{"formula": "Lu2 O2 S1", "sg": "P-3m1", "xc": "r²SCAN", "mean atomic volume [Å³/atom]": 15}